r²SCAN predicts that RbCuZrS3 (space group Cmcm) has a density ρ of 4.09 g/cc, a formation energy ΔE_cp relative to the most competing phases of -109 meV per atom and a cohesive energy of 4.69 eV/atom.
r²SCAN predicts that rhombohedral As2 Fe2 Ni3 Rb1 (space group R-3m) has a largest local moment of 3.16 μ_B, a saturation magnetisation μ_0M_s of 0.00 T, a magnitude of the spin polarization at the Fermi level of 0.0 % and a ferromagnetic stabilization energy relative to the lowest competing magnetic order of -7 meV per magnetic atom.
r2SCAN+U+rVV10 predicts that Mn2OCl2 (space group Fddd) has an energy of the lowest non-altermagnetic order relative to the lowest altermagnetic order of 24.4 meV per magnetic atom.
PBE gives BaSb2O6 (space group P-31m) a net magnetization of 0.00 Bohr magnetons per atom.
r²SCAN gives hexagonal B2 Fe1 Rh2 Y1 (space group P6/mmm) an atomic volume of 12.6 A^3/atom.
HSE06 gives monoclinic Mg1 Mn1 S2 (space group C2/c) a theoretical E_gap of 3.02 eV.
r²SCAN predicts that NbW2O3 (space group P4/mmm) has a largest local moment of 0.20 μ_B, a saturation magnetisation μ_0M_s of 0.14 T, a magnitude of the spin polarization at the Fermi level of 24 % and a ferromagnetic stabilization energy relative to the lowest competing magnetic order of 0.0 meV per magnetic atom.
HSE06 gives BaHo2NiO5 (space group Immm) (remark: 4f levels left out) a theoretical direct gap E_g^dir of 3.86 eV.
r²SCAN gives D019 NbCo3 an atomic volume of 12.1 A^3/atom.
r²SCAN gives ThPt2B2C (space group I4/mmm) a B_0 of 230 GPa.
r²SCAN gives Ta4OsIr2Pd (space group P4/mmm) a net magnetization of 0.00 Bohr magnetons per atom.
r2SCAN+U gives tetragonal Ce1 F4 K1 (space group I4_1/amd) (remark: the magnetic order is undecided) a largest local moment of 0.95 μ_B, a saturation magnetisation μ_0M_s of 0.12 T and a ferromagnetic stabilization energy relative to the lowest competing magnetic order of 0.0 meV per magnetic atom.
PBE gives rhombohedral Ag3 Cs3 P2 (space group R-3m) a density ρ of 4.93 g/cc, a formation energy ΔE_cp relative to the most competing phases of -63 meV per atom and a cohesive energy of 2.42 eV/atom.
PBE predicts that orthorhombic manganese(II) molybdate (space group Cmcm) has a net magnetization of 0.00 Bohr magnetons per atom.
a learned potential, on a structure that the potential relaxed and DFT didn't predicts that BaVB2O6 (space group R-3) has an equilibrium volume V_0 from ML force field relaxation only (no DFT relaxation) of 11.59 A^3/atom, a MLIP formation energy (MLIP-relaxed structure, no DFT relaxation) of -2.844 eV/atom and a ΔE_MLIP vs. competing phases (MLIP-relaxed, not DFT-relaxed) of 74 meV per atom.
PBE predicts that ThTaN3 (space group Pm-3m) has an atomic volume of 13.4 A^3/atom.
DFT (HSE06) predicts that cubic Ni6 O8 Si1 (space group Fm-3m) (start: HSE06) has a HSE06 starting-point band gap for G0W0 of 4.70 eV.
r2SCAN+rVV10 gives rhombohedral C1 Ca1 La3 (space group R-3m) an atomic volume of 31.7 A^3/atom.
r2SCAN+rVV10 predicts that triclinic Cr2 Li4 O7 Tc1 (space group P1) has an energy of the FM state above the lowest magnetic order (collinear or noncollinear) of 119 meV per magnetic atom.
HSE06 predicts that ErAlO3 (space group Cmcm) (remark: 4f levels left out) has a theoretical E_gap of 4.78 eV.
r2SCAN+U predicts that monoclinic Co1 O3 Pt2 (space group C2) has a heat of formation of -0.81 eV/atom.
r2SCAN+rVV10 predicts that LiCuGa2Se4 (space group Pc) has a net magnetization of 0.00 Bohr magnetons per atom.
r2SCAN+U predicts that tetragonal I4 Mn1 Na1 Rb1 (space group I-4) has a theoretical E_gap of 4.13 eV.
r²SCAN gives monoclinic Fe1 Pt3 V2 (space group C2/m) an atomic volume of 14.2 A^3/atom.